First-principles data

## Ti3Pd in Pm-3n, no. 223, Hg_{Pd}, 1-in-8 replacement
DFT-HSE06 results
density of states within about 0.4 eV of the Fermi energy: 0.819 states/eV per atom

## YbAu3 in Pmmn, no. 59, (1 0 0) face, film 9.9 angstroms in thickness
BEEF-vdW results
remark: doubtful
density of states within about 0.2 eV of the Fermi energy: 0.322 states/eV per atom

## β-PbO2, (1 0 0) face, film 12.5 angstroms in thickness
DFT-r2SCAN results
IP: 7.9 eV

## CaYRhGa in Amm2, no. 38, (0 1 0) face, film 6.0 angstroms in thickness
DFT-r2SCAN results
surface energy γ: 1.1 J/m^2